Calculated properties

## TaNbO₅ [P2/m], arsenic substituting for oxygen (site 5 of 6), doped with 10% arsenic
GGA-PBEsol results
remark: doubtful
net spin magnetization integrated over the cell: 0.143 μB
largest single-site spin moment (m_max): 0.050 μB